First-principles data

rupture of the Si–N linkage of Si(NH2)3–NHSi(OH)3 (a molecular model of silicon nitride) by HF and H3O⁺ acting together in water, associative mechanism, 3 additional explicit waters, preformed etchant complex at 1 mol/L
functional: PBE0-D3(BJ)/SMD//B3LYP-D4
remark: this method missed its lab check
ΔG(TS5) vs. separated reactants (H transfer, 25 °C): -117.6 kJ mol⁻¹
free energy of intermediate 5 (adduct) at 25 °C with respect to the separated reactants: -142.8 kJ mol⁻¹
Gibbs free energy change ΔG from the free reactants to the 6th intermediate (adduct) at 25 °C: -127.8 kJ mol⁻¹
Gibbs free energy of TS7 relative to separated reactants (Si–N cleavage, 25 °C): -98.8 kJ mol⁻¹